{"compound": "LiTaO3", "space_group": "Pnma", "method": "DFT (r2SCAN)", "Δa/a (%) per 1% ΔV/V": 0.07, "relative change in lattice constant b (%) for a volume expansion of 1%": 0.88, "percentage lattice strain Δc/c at 1% volume dilatation": 0.06}
{"compound": "ZnGaAlTe4", "space_group": "I-4", "system": "n-type conduction", "method": "HSE06 + SOC", "maximum power factor divided by relaxation time at 300 K with a Seebeck coefficient magnitude of at least 100 μV/K [×10¹⁰ W/(m K² s)]": 2.4, "maximum power factor divided by relaxation time at 600 K with a Seebeck coefficient magnitude of at least 100 μV/K [×10¹⁰ W/(m K² s)]": 11}
{"compound": "SrYCuTe2Se", "space_group": "Cmcm", "method": "r²SCAN+rVV10", "√⟨u_a²⟩ of Cu at 298 K [angstrom]": 0.148, "u_rms(Cu) along b at 298 K [angstrom]": 0.122, "Cu c-axis RMS displacement at 298 K [angstrom]": 0.122, "√⟨u_a²⟩ of Te at 298 K [angstrom]": 0.093, "u_rms(Te) along b at 298 K [angstrom]": 0.091, "Te c-axis RMS displacement at 298 K [angstrom]": 0.099}
{"compound": "GeSi2As4", "space_group": "I-42m", "method": "DFT (r2SCAN)", "c_V(298 K) [kJ/(kg K)]": 0.367}
{"compound": "CuInSeS", "space_group": "Cc", "system": "n-type conduction", "method": "r²SCAN + SOC", "remark": "The undoped crystal's own electrons and holes change the coefficient by 10 μV/K or more up to 10¹⁸ per cm³ at 600 K and up to 10¹⁹ at 900 K, and the second set's often at heavier doping and lower temperature too. Those values hang on the gap, and on giving electrons and holes the same relaxation time. r2SCAN usually makes a gap too narrow. HSE06 gives these bands a gap of 1.00 eV", "300 K Seebeck coefficient when doped to 1e+18 carriers per cubic centimeter [μV K⁻¹]": -167, "300 K Seebeck coefficient when doped to 1e+19 carriers per cubic centimeter [μV K⁻¹]": -59}
{"compound": "Rh2B", "space_group": "Pnma", "method": "DFT (r2SCAN)", "superconducting gap parameter Δ [meV]": 0.29, "relative spread of the superconducting gap [%]": 41, "London penetration length [nm]": 75, "coherence length [nm]": 120, "γ (with electron-phonon mass enhancement) [mJ/(K² mol of formula units)]": 7.7, "spin-summed density of states at the Fermi energy [per eV per atom]": 0.70}
{"compound": "Sr2NbN3", "space_group": "C2/c", "system": "n-type conduction", "method": "HSE06 + SOC", "300 K Seebeck coefficient when doped to 1e+18 carriers per cubic centimeter [μV K⁻¹]": -702, "300 K Seebeck coefficient when doped to 1e+19 carriers per cubic centimeter [μV K⁻¹]": -504, "300 K Seebeck coefficient when doped to 1e+20 carriers per cubic centimeter [μV K⁻¹]": -307, "300 K Seebeck coefficient when doped to 1e+21 carriers per cubic centimeter [μV K⁻¹]": -114}
{"compound": "KSbF4", "space_group": "Pmmn", "method": "hybrid DFT (HSE06)", "high-frequency dielectric constant ε_∞": 2.31, "refr. index": 1.52, "refractive index anisotropy (Δn)": 0.013, "sub-bandgap reflectance": 0.043, "electronic polarisability [Å³ per formula unit]": 7.68}